Calculated properties

Na18LiMg17RhBi17 (Pm); r2SCAN+rVV10; incompressibility 27 GPa
NiAs-type PtSn; GGA-PBEsol; incompressibility 148 GPa
ZnTa2O6 (P-31m); r²SCAN; incompressibility 152 GPa
Mn3V2O10 (No. 12); r2SCAN+rVV10; incompressibility 44 GPa